Q: What does r2SCAN+rVV10 give for Tl4HgCl6 in P4/mnc, #128?
A: The Tl 6s electron count per atom (filled states) is 1.9, the Tl 6s-band center vs. VBM (occupied states) is -3.18 eV, the Tl 6p electron count per atom (filled states) is 0.8, the Hg 5d electron count per atom (filled states) is 9.9, the Hg 5d-band center vs. VBM (occupied states) is -6.02 eV and the Cl 3p electron count per atom (filled states) is 5.5.